alpha-Al2O3 (space group R-3c), Si on Al's site next to a vacancy of Al, charge -1, spin 1/2, about C1 symmetry by DD-PBE0 on HSE06 geometries => total aluminum spin population -0.02 electrons, total oxygen spin population 1.02 electrons, total silicon spin population 0.00 electrons